DFT results

Crystal & Symmetry & Case & Functional & Remark & Result \\
\hline
isolated Re⁰–Os⁰ atom pair & - & positive sign corresponds to δ+ on Os, lowest electronic state obtained & scalar-relativistic r2SCAN & - & dipole moment (0.45 Å apart) -0.35 D; dipole moment (0.5 Å apart) -0.25 D; dipole moment (0.6 Å apart) -0.89 D; dipole moment (0.7 Å apart) 0.02 D; dipole moment (0.8 Å apart) -1.55 D; dipole moment (0.9 Å apart) -0.92 D \\
Ge-Si bond breaking by F⁻(aq) in SiGe modeled as a GeH$_2$(SiH$_3$)-SiH$_3$ cluster & - & 1 M etchant, +6 explicit H2O, direct reaction, no adduct formed & PBE0-D3(BJ)/SMD//B3LYP-D4 & this method missed its lab check; no saddle was found, so a constrained structure stands in for it & Gibbs energy of the first transition state relative to the separated reactants (Ge-F forms and Ge-Si breaks, 25 °C) 164.8 kJ/mol; Gibbs energy of the second transition state relative to the separated reactants (Ge-O forms, 25 °C) 168.8 kJ/mol \\
amorphous In-Zn oxide (In:Zn = 5:1) & - & In atom (bonded to 4 O and 1 H; to 5 O without the defect; 2.00 Å from the defect) at an O vacancy holding one H (charge +1; as H on metal; the missing O was bonded to 2 In and 1 Zn; nearest metals Zn at 1.9 Å, In at 2.2 Å, In at 2.5 Å, Zn at 3.2 Å and In at 3.2 Å) & HSE06 on r2SCAN geometries & such values missed their lab check, which had only other elements; a learned potential made the glass & quadrupole coupling C_Q of ¹¹⁵In -213 MHz \\
rutile TiO2 & P42/mnm & Os on Ti's site, net spin 0 μB at charge +4 and 1 μB at charge +3 & DFT (r2SCAN) & an unsure charge correction; depends on the cell's size; such energies were too low in their lab check & vertical emission energy if radiative (electron capture at charge +4) 1.17 eV \\